DFT results

## tetragonal Ta3B2 (P4/mbm), point defect Ni_Ta (6-fold site), on 1 of 18 sublattice sites
r2SCAN+rVV10 results
density of states within about 0.4 eV of the Fermi level: 0.341 states/eV per atom

## monoclinic As2Se3 (P21/c), Bi substituting for Se (site 2 of 3), 1 in 24
r2SCAN+D3(BJ) results
lattice constant a: 4.347 Å
lattice constant b: 10.06 Å
lattice constant c: 12.87 Å
mean distance from the doped site to its 2 nearest neighbours: 2.750 Å
change in volume per atom: 1.136 %